Simulation summary

compound, symmetry, case, method, remark, result
beta1-NiZn, "P4/mmm, no. 123", -, LAK, not checked against measurements, combined area of the spin-up and spin-down Fermi surfaces 30.7 Å⁻²; average carrier speed at the Fermi level 8.34 ×10⁵ m/s; density of states at the Fermi level 0.269 states/(eV atom)
the reaction Al(C2H5)2(acac)* → Al(C2H5)(acac)* + C2H5* on Al/Rh-terminated RhAl(110), -, acac: acetylacetonate, rev-vdW-DF2, this method missed its lab check; DFT didn't follow the whole path, E_a from the adsorbed reactant 0.34 eV; E_TS − E(gas-phase reactant) -1.32 eV
gas-phase reaction TeH(NEtMe) → TeH(NHMe) + C2H4, -, -, transition-state theory on r²SCAN-D4//PBE0-D3(BJ), not checked against measurements, log10 of the high-pressure-limit rate constant in s⁻¹ at 200 °C -12.6; log10 of the high-pressure-limit rate constant in s⁻¹ at 300 °C -8.0; log10 of the high-pressure-limit rate constant in s⁻¹ at 400 °C -4.8
gas-phase ion-pair formation e⁻ + MoCpH(CO) → MoCpH⁻ + CO⁺ + e⁻, -, -, PBE0-D3(BJ)//ωB97X-D3(BJ), not checked against measurements, thermodynamic threshold (T = 0 K) 15.04 eV
diamond cubic Si, -, "N substitutional (N_Si), total magnetization (μB): 0 for q = +1, 1 for q = 0", HISS, "the carrier changes its orbital on the way; other motions may carry the capture; one vibration describes it poorly; such barriers missed their lab check, and real ones can be far lower", "ΔE_b for h⁺ capture (Marcus), initial charge state 0 0.00 eV"
non-crystalline In–Ga–Zn oxide with [In]:[Ga]:[Zn] = 1:4:1, -, "O atom (bonded to 2 Ga and 1 Zn; 2.64 Å from the defect) at an O vacancy (charge +2; the missing O was bonded to 3 Ga; nearest metals Ga at 2.0 Å, Ga at 2.1 Å, Ga at 2.2 Å, Ga at 2.9 Å and Ga at 3.5 Å)", LAK on r²SCAN geometries, such values missed their lab check; a learned potential made the glass; includes a lasting rearrangement of the glass, NQCC C_Q for ¹⁷O 5.12 MHz
amorphous Si3N4 with 4.3 NH2 and 4.3 NH per nm², -, "reaction Mo(CO)6 → Mo(CO)5* + CO at a full inhibitor layer of trichloro(propyl)silane (bound by Si(nPr)Cl3 + H* → SiC3H7Cl2* + HCl; 2.6 per nm²), less one molecule per cell,, 1.16 nm² cell", r²SCAN+rVV10, not checked against measurements; its edge-sharing tetrahedra may be unusually reactive; one patch of a glass that a learned potential made; the slab has a lower form, "apparent barrier (transition state vs. separated reactants) 1.35 eV; E_TS − E_IS, with the adsorbed state as initial state (IS) 1.87 eV; change in transition-state energy on inhibition, inhibited minus uninhibited, most favourable site on each surface 0.81 eV; ΔE_rxn (separated reactants → adsorbed products) 0.78 eV; reaction energy including product desorption, relative to the separated reactants 0.91 eV"
x = 1.5 composition of a-SiOₓ modeled by Si44O66, -, "reaction Si-O + HF → Si-F + H-O of one molecule with one Si-O bond, cleavage of one 1.65 Å bond selected for a low-lying TS, attacked Si coordinated to 3 O and 1 Si, departing O to 2 Si, bond angle 136° at that O", r²SCAN+rVV10, "barely checked against measurements; the glass is a bond-switching model; probably about 0.2 eV too low, to judge by coupled cluster on molecules; the highest of 2 saddles", transition state energy E_TS (referenced to the free gas and pristine glass) 0.31 eV; activation energy relative to the molecule's lowest-energy state next to the bond 0.74 eV
ligand redistribution MoOF4(g) + AlI3(g) → MoOF3I(g) + AlFI2(g), -, -, CCSD(T)//ωB97X-D3(BJ), not checked against measurements, ΔH of reaction at 298 K -17.8 kJ mol⁻¹
YCo2B2, I4/mmm, r2SCAN structure, r²SCAN + Boltzmann transport with a constant mean free path, this method missed its lab check, apparent carrier concentration from the magnitude of the mean Hall coefficient at 295 K 2.82 ×10²² cm⁻³; Hall mobility at 295 K normalized to a 1 nm mean free path 1.54 cm² V⁻¹ s⁻¹
Ru(10-15) with adsorbed NHNH, -, -, detailed balance with unit sticking on optB88-vdW//rev-vdW-DF2, the same calculation in rev-vdW-DF2 missed its lab check on binding energies, log10 of the desorption rate constant in s⁻¹ at 200 °C -14.1; log10 of the desorption rate constant in s⁻¹ at 300 °C -8.5; log10 of the desorption rate constant in s⁻¹ at 400 °C -4.7
gas-phase proton-transfer reaction SiH(CH3)3 + HCl → SiHCl(CH3)2 + CH4, -, -, r²SCAN-D4//ωB97X-D3(BJ), -, ΔH of reaction at 298 K -111.1 kJ mol⁻¹